{"formula": "non-crystalline In–Ga–Zn oxide with [In]:[Ga]:[Zn] = 4:2:3", "case": "O atom (bonded to 1 In, 2 Ga and 1 Zn at 1.89 to 2.61 Å), pristine, quenched model 2", "xc": "LAK on r²SCAN geometries", "remark": "such values missed their lab check; a learned potential made the glass", "nuclear quadrupole coupling constant C_Q of ¹⁷O [MHz]": -3.23}
{"formula": "gallium zinc oxide (amorphous, 1 Ga per 1 Zn)", "case": "O atom (bonded to 1 Ga and 2 Zn; 3.54 Å from the defect) at an O vacancy (charge +2; the missing O was bonded to 1 Ga and 3 Zn; nearest metals Ga at 2.1 Å, Zn at 2.2 Å, Zn at 2.2 Å, Zn at 2.2 Å and Ga at 3.0 Å)", "xc": "LAK on r²SCAN geometries", "remark": "such values missed their lab check; a learned potential made the glass; includes a lasting rearrangement of the glass", "nuclear quadrupole coupling constant C_Q of ¹⁷O [MHz]": 5.05}
{"formula": "amorphous In-Ga-Zn oxide (In:Ga:Zn = 2:2:1)", "case": "O atom (bonded to 3 In and 1 Zn at 1.96 to 2.19 Å), defect-free, quenched sample 3", "xc": "HSE06 on r²SCAN geometries", "remark": "such values missed their lab check; a learned potential made the glass", "nuclear quadrupole coupling constant C_Q of ¹⁷O [MHz]": 2.85}
{"formula": "amorphous In-Ga-Zn oxide (In:Ga:Zn = 3:1:1)", "case": "O atom (bonded to 2 In and 1 Ga; 3.20 Å from the defect) at interstitial H (charge -1; as a hydroxyl; nearest metals In at 2.7 Å, In at 2.8 Å, In at 2.9 Å, Ga at 2.9 Å and Zn at 3.1 Å)", "xc": "LAK on r²SCAN geometries", "remark": "such values missed their lab check; a learned potential made the glass; it may ionize in a larger cell; metals trap two of the electrons, and in HSE06 such forms are almost never as stable as charge +1; includes a lasting rearrangement of the glass", "nuclear quadrupole coupling constant C_Q of ¹⁷O [MHz]": 3.36}
{"formula": "amorphous In-Ga-Zn oxide (In:Ga:Zn = 3:1:2)", "case": "O atom (bonded to 2 In and 1 Ga at 1.83 to 2.15 Å), defect-free, quenched sample 4", "xc": "r2SCAN", "remark": "such values missed their lab check; a learned potential made the glass", "nuclear quadrupole coupling constant C_Q of ¹⁷O [MHz]": 5.51, "asymmetry ηQ of the quadrupole coupling tensor": 0.41}
{"formula": "gallium zinc oxide (amorphous, 2 Ga per 1 Zn)", "case": "O atom (bonded to 2 Ga and 1 Zn; 3.37 Å from the defect) at interstitial H (charge -1; as a hydroxyl; nearest metals Ga at 2.4 Å, Zn at 2.4 Å, Ga at 2.7 Å, Ga at 2.9 Å and Ga at 2.9 Å)", "xc": "HSE06 on r²SCAN geometries", "remark": "such values missed their lab check; a learned potential made the glass; metals trap two of the electrons, and in HSE06 such forms are almost never as stable as charge +1; includes a lasting rearrangement of the glass", "nuclear quadrupole coupling constant C_Q of ¹⁷O [MHz]": 6.04}
{"formula": "amorphous InGaZnO4 of low density (5.24 g/cm³)", "case": "O atom (bonded to 1 Ga and 3 Zn at 1.88 to 2.14 Å), defect-free, quenched sample 8", "xc": "HSE06 on r²SCAN geometries", "remark": "such values missed their lab check; a learned potential made the glass", "nuclear quadrupole coupling constant C_Q of ¹⁷O [MHz]": 2.16}
{"formula": "amorphous In-Ga-Zn oxide (In:Ga:Zn = 1:3:2)", "case": "O atom (bonded to 2 Ga and 1 Zn; 3.86 Å from the defect) at an O vacancy holding one H (charge -1; as H on metal; the missing O was bonded to 1 In and 2 Ga; nearest metals Ga at 1.5 Å, Ga at 1.7 Å, In at 2.7 Å, Zn at 3.1 Å and In at 3.5 Å)", "xc": "HSE06 on r²SCAN geometries", "remark": "such values missed their lab check; a learned potential made the glass; metals trap two of the electrons, and in HSE06 such forms are almost never as stable as charge +1", "nuclear quadrupole coupling constant C_Q of ¹⁷O [MHz]": 5.32}
{"formula": "non-crystalline In–Ga–Zn oxide with [In]:[Ga]:[Zn] = 2:3:1", "case": "O atom (bonded to 1 In, 2 Ga and 1 Zn; to 1 In and 2 Ga without the defect; 2.78 Å from the defect) at an O vacancy (charge 0; the missing O was bonded to 2 In, 1 Ga and 1 Zn; nearest metals Ga at 1.6 Å, In at 1.7 Å, Zn at 2.1 Å, In at 2.5 Å and In at 3.5 Å)", "xc": "r2SCAN", "remark": "such values missed their lab check; a learned potential made the glass", "nuclear quadrupole coupling constant C_Q of ¹⁷O [MHz]": 3.41, "asymmetry ηQ of the quadrupole coupling tensor": 0.66}
{"formula": "amorphous In-Ga oxide (In:Ga = 1:5)", "case": "O atom (bonded to 1 In and 2 Ga at 1.87 to 2.11 Å) (the higher in coupling of 2 such), defect-free, quenched sample 1", "xc": "r²SCAN with semicore states", "remark": "such values missed their lab check; a learned potential made the glass", "nuclear quadrupole coupling constant C_Q of ¹⁷O [MHz]": 5.29}
{"formula": "gallium zinc oxide (amorphous, 5 Ga per 1 Zn)", "case": "O atom (bonded to 3 Ga; to 2 Ga without the defect; 2.62 Å from the defect) at an O vacancy holding one H (charge +1; as H on metal; the missing O was bonded to 3 Ga; nearest metals Ga at 1.8 Å, Ga at 2.0 Å, Ga at 2.0 Å, Zn at 3.2 Å and Ga at 3.4 Å)", "xc": "HSE06 on r²SCAN geometries", "remark": "such values missed their lab check; a learned potential made the glass; includes a lasting rearrangement of the glass", "nuclear quadrupole coupling constant C_Q of ¹⁷O [MHz]": 5.44}
{"formula": "non-crystalline In–Ga–Zn oxide with [In]:[Ga]:[Zn] = 1:2:1", "case": "O atom (bonded to 1 Ga and 2 Zn at 1.83 to 1.98 Å), pristine, quenched model 3", "xc": "r²SCAN with semicore states", "remark": "such values missed their lab check; a learned potential made the glass", "nuclear quadrupole coupling constant C_Q of ¹⁷O [MHz]": -3.13}
{"formula": "non-crystalline In–Ga–Zn oxide with [In]:[Ga]:[Zn] = 1:1:2", "case": "O atom (bonded to 1 In, 1 Ga and 1 Zn; to 1 In, 1 Ga and 3 Zn without the defect; 2.89 Å from the defect) at an O vacancy (charge +2; the missing O was bonded to 2 In and 2 Zn; nearest metals Zn at 1.7 Å, In at 2.6 Å, Ga at 3.0 Å, Zn at 3.1 Å and Zn at 3.2 Å)", "xc": "r2SCAN", "remark": "such values missed their lab check; a learned potential made the glass; includes a lasting rearrangement of the glass", "nuclear quadrupole coupling constant C_Q of ¹⁷O [MHz]": 3.66, "asymmetry ηQ of the quadrupole coupling tensor": 0.40}
{"formula": "amorphous In-Ga-Zn oxide (In:Ga:Zn = 2:1:3)", "case": "O atom (bonded to 2 In and 1 Ga; 2.96 Å from the defect) at an O vacancy holding one H (charge +1; as H on metal; the missing O was bonded to 2 In, 1 Ga and 1 Zn; nearest metals In at 2.1 Å, In at 2.3 Å, Ga at 2.3 Å, Zn at 3.0 Å and Zn at 3.4 Å)", "xc": "r2SCAN", "remark": "such values missed their lab check; a learned potential made the glass", "nuclear quadrupole coupling constant C_Q of ¹⁷O [MHz]": -5.11, "asymmetry ηQ of the quadrupole coupling tensor": 0.76}
{"formula": "amorphous In-Ga-Zn oxide (In:Ga:Zn = 1:1:4)", "case": "O atom (bonded to 2 In, 1 Ga and 1 Zn at 1.90 to 2.36 Å), defect-free, quenched sample 4", "xc": "r2SCAN", "remark": "such values missed their lab check; a learned potential made the glass", "nuclear quadrupole coupling constant C_Q of ¹⁷O [MHz]": -2.92, "asymmetry ηQ of the quadrupole coupling tensor": 0.34}
{"formula": "non-crystalline In–Ga–Zn oxide with [In]:[Ga]:[Zn] = 5:1:6", "case": "O atom (bonded to 2 In and 2 Zn; 3.27 Å from the defect) at interstitial H (charge -1; as a hydroxyl; nearest metals In at 2.5 Å, In at 2.6 Å, Zn at 2.6 Å, Zn at 2.7 Å and In at 2.9 Å)", "xc": "HSE06 on r²SCAN geometries", "remark": "such values missed their lab check; a learned potential made the glass; it may ionize in a larger cell; metals trap two of the electrons, and in HSE06 such forms are almost never as stable as charge +1; includes a lasting rearrangement of the glass", "nuclear quadrupole coupling constant C_Q of ¹⁷O [MHz]": -3.04}
{"formula": "gallium zinc oxide (amorphous, 1 Ga per 2 Zn)", "case": "O atom (bonded to 2 Ga and 2 Zn at 1.87 to 2.17 Å), pristine, quenched model 2", "xc": "HSE06 on r²SCAN geometries", "remark": "such values missed their lab check; a learned potential made the glass", "nuclear quadrupole coupling constant C_Q of ¹⁷O [MHz]": -2.71}
{"formula": "amorphous In-Ga oxide (In:Ga = 1:2)", "case": "O atom (bonded to 1 In and 2 Ga at 1.84 to 2.17 Å) (the lower in coupling of 2 such), defect-free, quenched sample 1", "xc": "HSE06 on r²SCAN geometries", "remark": "such values missed their lab check; a learned potential made the glass", "nuclear quadrupole coupling constant C_Q of ¹⁷O [MHz]": -5.82}
{"formula": "non-crystalline In–Ga–Zn oxide with [In]:[Ga]:[Zn] = 2:1:1", "case": "O atom (bonded to 1 In and 3 Zn; 3.74 Å from the defect) at an O vacancy (charge 0; the missing O was bonded to 2 In and 1 Ga; nearest metals Ga at 1.6 Å, In at 1.7 Å, In at 2.2 Å, Zn at 3.8 Å and In at 3.9 Å)", "xc": "r2SCAN", "remark": "such values missed their lab check; a learned potential made the glass", "nuclear quadrupole coupling constant C_Q of ¹⁷O [MHz]": 4.39, "asymmetry ηQ of the quadrupole coupling tensor": 0.54}
{"formula": "amorphous Ga-Zn oxide (Ga:Zn = 1:5)", "case": "O atom (bonded to 1 Ga and 3 Zn; 3.60 Å from the defect) at interstitial H (charge -1; as a hydroxyl; nearest metals Zn at 2.5 Å, Zn at 2.5 Å, Zn at 2.6 Å, Zn at 2.6 Å and Zn at 3.1 Å)", "xc": "r2SCAN", "remark": "such values missed their lab check; a learned potential made the glass; metals trap two of the electrons, and in HSE06 such forms are almost never as stable as charge +1; includes a lasting rearrangement of the glass", "nuclear quadrupole coupling constant C_Q of ¹⁷O [MHz]": -2.74, "asymmetry ηQ of the quadrupole coupling tensor": 0.58}
{"formula": "indium gallium oxide (amorphous, 3 In per 1 Ga)", "case": "O atom (bonded to 2 In and 1 Ga; to 3 In without the defect; 3.22 Å from the defect) at an O vacancy holding one H (charge -1; as H on metal; the missing O was bonded to 3 In and 1 Ga; nearest metals In at 2.0 Å, Ga at 2.1 Å, In at 2.5 Å, In at 3.3 Å and In at 3.6 Å)", "xc": "HSE06 on r²SCAN geometries", "remark": "such values missed their lab check; a learned potential made the glass; it may ionize in a larger cell; metals trap two of the electrons, and in HSE06 such forms are almost never as stable as charge +1; includes a lasting rearrangement of the glass", "nuclear quadrupole coupling constant C_Q of ¹⁷O [MHz]": 4.69}
{"formula": "indium gallium oxide (amorphous, 1 In per 1 Ga)", "case": "O atom (of a hydroxyl; neighbours Ga at 1.89 Å (which has 3 O), In at 2.16 Å (7 O); H at 0.980 Å; 0.98 Å from the defect) at an O vacancy holding two H (charge +2; as one H on metal and a hydroxyl; the missing O was bonded to 1 In and 2 Ga; nearest metals Ga at 1.6 Å, In at 2.1 Å, Ga at 2.7 Å, Ga at 3.0 Å and In at 3.2 Å)", "xc": "HSE06 on r²SCAN geometries", "remark": "such values missed their lab check; a learned potential made the glass; the sign means little, as η is near 1", "nuclear quadrupole coupling constant C_Q of ¹⁷O [MHz]": 5.50, "asymmetry ηQ of the quadrupole coupling tensor": 0.88}
{"formula": "indium zinc oxide (amorphous, 1 In per 3 Zn)", "case": "O atom (bonded to 2 In and 2 Zn; 3.42 Å from the defect) at an O vacancy (charge +2; the missing O was bonded to 1 In and 3 Zn; nearest metals In at 2.1 Å, Zn at 2.3 Å, Zn at 2.7 Å, Zn at 3.1 Å and Zn at 3.2 Å)", "xc": "HSE06 on r²SCAN geometries", "remark": "such values missed their lab check; a learned potential made the glass", "nuclear quadrupole coupling constant C_Q of ¹⁷O [MHz]": -1.73}
{"formula": "amorphous In2O3", "case": "O atom (bonded to 3 In; 3.83 Å from the defect) at interstitial H (charge -1; as a hydroxyl; nearest metals In at 2.6 Å, In at 2.7 Å, In at 2.8 Å, In at 2.8 Å and In at 3.1 Å)", "xc": "r2SCAN", "remark": "such values missed their lab check; a learned potential made the glass; it may ionize in a larger cell; metals trap two of the electrons, and in HSE06 such forms are almost never as stable as charge +1; includes a lasting rearrangement of the glass", "nuclear quadrupole coupling constant C_Q of ¹⁷O [MHz]": 4.68, "asymmetry ηQ of the quadrupole coupling tensor": 0.45}